When Rh5Zr4Mg (P4/mmm) is calculated with r2SCAN meta-GGA, the resistivity–mean free path product along the worst axis is 24.2 ×10⁻¹⁶ Ω m².

When ZnAu2AgSr (I-4m2) is calculated with r2SCAN meta-GGA, the resistivity–mean free path product along the worst axis is 14.9 ×10⁻¹⁶ Ω m².

When Mg12AgIn3 (P4/mmm) is calculated with r2SCAN meta-GGA, the resistivity–mean free path product along the worst axis is 15.8 ×10⁻¹⁶ Ω m².

We ran r2SCAN meta-GGA on CaLaNi6Pd2B2 (P6/mmm) and found that its resistivity–mean free path product along the worst axis is 41.5 ×10⁻¹⁶ Ω m².